Simulation summary

When Si2Cl6 adsorbed on hydroxylated bixbyite In2O3(111), with 3.4 bridging OH per nm² (coverage 0.56 per nm², intact) is calculated with r2SCAN+rVV10 (remark: at best metastable, as a reacted form is lower in r2SCAN+rVV10; a bond of the surface opens), the shortest Cl-In bond length between adsorbate and surface is 2.58 Å, the shortest Si-O bond length between adsorbate and surface is 1.62 Å, the shortest hydrogen bond donated by surface O-H groups, H···Cl distance is 1.99 Å, the maximum adsorption-induced Si–Cl bond length change is 0.323 Å and the largest change in Si–Si bond distance upon adsorption is 0.030 Å. We ran r2SCAN+rVV10 on MoO2Cl2 adsorbed on bare InAs(110) (coverage 0.64 per nm², intact) and found that its shortest Cl-In bond length between adsorbate and surface is 2.74 Å, its shortest Mo-As bond length between adsorbate and surface is 2.67 Å, its shortest O-In bond length between adsorbate and surface is 2.33 Å, its maximum adsorption-induced Mo–Cl bond length change is 0.285 Å and its maximum adsorption-induced Mo–O bond length change is 0.049 Å.